Computed values

r2SCAN+rVV10 gives monoclinic TlGeSbSe<sub>3</sub> in No. 11 an electric field gradient V<sub>zz</sub> at Sb of -3.06 ×10²¹ V/m², an electric field gradient asymmetry η at the antimony nucleus of 0.77, a magnitude of the Sb quadrupole coupling constant of 40.2 MHz and a highest ν<sub>NQR</sub>(Sb) of 11.0 MHz.
r2SCAN meta-GGA predicts that tetragonal Ti<sub>2</sub>Ni<sub>2</sub>Al in No. 136 has a volume per atom of 13.8 Å³/atom.
r2SCAN meta-GGA gives Ca2Pt4Zn5 in Fmmm an electric field gradient V<sub>zz</sub> at Ca of 5.05 ×10²¹ V/m², an electric field gradient asymmetry η at the calcium nucleus of 0.31, a magnitude of the Ca quadrupole coupling constant of 4.98 MHz and a highest ν<sub>NQR</sub>(Ca) of 1.06 MHz.
r2SCAN meta-GGA gives cubic SrPd<sub>3</sub>O<sub>4</sub> in No. 223 a K/μ of 2.45, a longitudinal sound velocity of 5.85 km s⁻¹, a sound velocity v<sub>T</sub> (shear mode) of 3.01 km s⁻¹, a Debye velocity of 3.37 km s⁻¹, a Θ<sub>D</sub> of 433 K and a minimum phonon thermal conductivity of 1.2 W/(m·K).